Simulation summary

compound & case & functional & remark & direction-averaged optical permittivity \\
\hline
tetragonal (P42/nmc) ZrO$_2$ doped with 6.25 at.% Sn (cation basis) & unstressed, disorder represented by a single Zr$_{30}$Sn$_2$O$_{64}$ quasirandom cell & r²SCAN & not checked against measurements & 5.03 \\
P42/nmc ZrO$_2$ containing 6.25 cation% Si and non-compensating O vacancies on 3.12% of the O sublattice & unstressed, disorder represented by a single Zr$_{30}$Si$_2$O$_{62}$ quasirandom cell & LDA & not checked against measurements & 5.99 \\
polar Pca2₁ phase of Hf$_{0.5}$Zr$_{0.5}$O$_2$ with 6.25 cat.% Te & unstressed, disorder represented by a single Hf$_{15}$Zr$_{15}$Te$_2$O$_{64}$ quasirandom cell & HSE06 & not checked against measurements & 4.66 \\
Pb-doped monoclinic ZrO$_2$ (P21/c) with Pb on 3.12% of cation sites and charge-compensating vacancies on 1.56% of O sites & unstressed, disorder represented by a single Zr$_{31}$PbO$_{63}$ quasirandom cell & r²SCAN & not checked against measurements & 4.92 \\
tetragonal (P42/nmc) Hf$_{0.5}$Zr$_{0.5}$O$_2$ doped with 12.5 at.% Ce (cation basis) & polar-phase (001) in-plane lattice, ε$_∥$ = 0%, this phase in its lowest-energy epitaxial orientation, single quasirandom Hf$_{14}$Zr$_{14}$Ce$_4$O$_{64}$ supercell & LDA & not checked against measurements & 5.72 \\
Yb-doped monoclinic ZrO$_2$ (P21/c) with Yb on 12.5% of cation sites and charge-compensating vacancies on 3.12% of O sites & unstressed, disorder represented by a single Zr$_{28}$Yb$_4$O$_{62}$ quasirandom cell & r²SCAN & not checked against measurements & 4.68 \\
tetragonal (P42/nmc) HfO2 with Y on 6.25% of the cation sites and Ta on 6.25% of the cation sites & stress-free, one quasi-random Hf28Y2Ta2O64 cell & r²SCAN & not checked against measurements; the tetragonal cell is distorted, and is tetragonal only on average & 4.73 \\
polar orthorhombic ZrO$_2$ (space group Pca2_1) with compensating V_O on 1.56% of O sites and La on 6.25% of cation sites, the dopants filling adjacent cation planes normal to the b axis in turn & fully relaxed Zr$_{30}$La$_2$O$_{63}$ supercell & HSE06 & not checked against measurements & 4.63 \\
monoclinic (P21/c) HfO2 with Sn on 37.5% of the cation sites & stress-free, one quasi-random Hf20Sn12O64 cell & PBEsol & not checked against measurements; the monoclinic phase is strongly distorted & 4.90 \\
tetragonal (P42/nmc) ZrO2 with In on 12.5% of the cation sites and Ta on 12.5% of the cation sites & stress-free, one quasi-random Zr24In4Ta4O64 cell & LDA & not checked against measurements & 5.54 \\
polar orthorhombic (Pca21) HfO2 with Mn on 3.12% of the cation sites and compensating vacancies on 1.56% of the O sites & stress-free, one quasi-random Hf31MnO63 cell & r²SCAN+rVV10 & not checked against measurements & 4.72 \\
polar orthorhombic (Pca21) HfO2 with C on 3.12% of the cation sites & stress-free, one quasi-random Hf31CO64 cell & PBEsol & not checked against measurements & 5.05 \\
t-phase HfO$_2$ (space group P42/nmc) with 6.25 cation% Al and 6.25 cation% Ta & unstressed, disorder represented by a single Hf$_{28}$Al$_2$Ta$_2$O$_{64}$ quasirandom cell & r²SCAN+rVV10 & not checked against measurements; the tetragonal cell is distorted, and is tetragonal only on average & 4.64 \\
tetragonal (P42/nmc) Hf0.5Zr0.5O2 with Mo on 12.5% of the cation sites and compensating vacancies on 6.25% of the cation sites & stress-free, one quasi-random Zr14Hf12Mo4O64 cell & LDA & not checked against measurements; the tetragonal cell is distorted, and is tetragonal only on average & 5.66 \\
polar orthorhombic (Pca21) ZrO$_2$ with Gd on 12.5% of the cation sites and Nb on 12.5% of the cation sites & unstressed, disorder represented by a single Zr$_{24}$Gd$_4$Nb$_4$O$_{64}$ quasirandom cell & PBEsol & not checked against measurements & 5.62 \\
t-ZrO$_2$:Be (P42/nmc) with 3.12% Be on the cation sublattice and 1.56% charge-compensating V_O on the O sublattice & unstressed, disorder represented by a single Zr$_{31}$BeO$_{63}$ quasirandom cell & r²SCAN & not checked against measurements; the cell is held, and may deform if free & 4.98 \\